r²SCAN predicts that BaPdO<sub>3</sub> (No. 12) has a mean nearest-neighbour (NN) distance of palladium for a coordination number of 6 of 2.016 angstrom.